Calculated properties

When BaSrSbI (space group R3m) is calculated with PBEsol, the calculated minimum vertical band gap is 1.109 eV.
When Sc6CN2 (space group C2/m, monoclinic) is calculated with LDA (remark: doubtful: it includes the strain energy of another functional's geometry), the formation enthalpy is -1.24 eV/atom.
We ran PBEsol on neutral antisite mercury on the zinc sublattice (HgZn) (next to 4 Te) in HgZnSeTe (space group P3m1, trigonal) (vs. pure elements, 32 atoms/cell) and found that its defect formation enthalpy ΔH_f is 0.62 eV.
We ran PBEsol on Nb substituting for Ta (next to 4 Co and 8 Ru) in Ta2Ru5Co (space group P4/mmm) (25% Nb) and found that its density of states within about 0.4 eV of the Fermi energy is 1.129 states/eV per atom.
When a neutral Se vacancy (site 2 of 3) in a sheet of HfSnSSe3 (24-atom cell) is calculated with HISS, the calculated maximum gap around the Fermi energy is 1.681 eV and the calculated HOMO-LUMO energy gap ΔE_HL is 1.681 eV.
We ran rVV10 on a two-dimensional crystal of CoPt3Se8 (space group R-3m, rhombohedral) (2-layer slab) and found that its calculated bandgap is 0.00 eV.
When a neutral Cl vacancy in a sheet of AsSeCl (36-atom cell) is calculated with r2SCAN (remark: doubtful), the conduction band minimum below the vacuum level is 4.46 eV.
When bismuth at the tellurium position (BiTe) (site 5 of 5) in Be3Zn3SeTe5 (space group P3m1, trigonal) (1 in every 15 substituted) is calculated with LDA (remark: doubtful: it includes the strain energy of another functional's geometry), the substitutional energy is 1.66 eV.
We ran r2SCAN on a Sc2CoSiGe(010) slab (space group C2/m, monoclinic) (7.9-Å-thick slab) and found that its density of states within about 0.2 eV of the Fermi energy is 0.843 states/eV per atom.
When the (010) surface of IrCo4Al5 (space group Cmmm) (10.1 Å film) is calculated with PBEsol, the density of states within about 0.2 eV of the Fermi energy is 0.604 states/eV per atom.
We ran r2SCAN+D3(BJ)-ATM on a ScAuSn(10-10) slab (space group P63mc, hexagonal) (7.8-Å-thick slab) and found that its specific surface energy is 1.58 J m-2.
We ran Stillinger-Weber (force field) on ZnCd3SSeTe2 (space group Pm, monoclinic) and found that its VRH shear modulus G is 25.55 GPa, its Young's modulus E in the Hill approximation is 65.87 GPa, its highest phonon frequency at q = 0 for the cell used in the calculation is 389.9 cm-1, its energy of mixing ΔE_mix (reference states: Cd4SSeTe2 and Zn4SSeTe2, both in space group Amm2) is 11.69 meV/atom, its Poisson's ratio (Voigt–Reuss–Hill average) is 0.289 and its polycrystalline longitudinal sound velocity is 3.923 km s⁻¹.